First-principles data

| Crystal | Symmetry | Case | Functional | Remark | Average outward relaxation of the first-neighbor shell around the defect [angstrom] | Largest host-atom relaxation distance [angstrom] |
|---|---|---|---|---|---|---|
| TiNiSi₄ | C2/m | neutral vacancy on the Ni sublattice (VNi), cell size N_atoms = 36 | r2SCAN | - | -0.070 | 0.323 |
| Ti₅Ge₂Si | Fmmm | neutral antisite Si on the Ge sublattice (SiGe), cell size N_atoms = 32 | r2SCAN | - | -0.028 | 0.052 |
| Ba₂FeNbO₆ | Fm3̄m | neutral vacancy on the Nb sublattice (VNb), cell size N_atoms = 40 | r2SCAN | not the ground state | 0.307 | 0.307 |
| CaMg₃O₄ | Pmmm | neutral vacancy on the O sublattice (VO) (site 3 of 3), cell size N_atoms = 32 | HSE06 | - | 0.024 | 0.069 |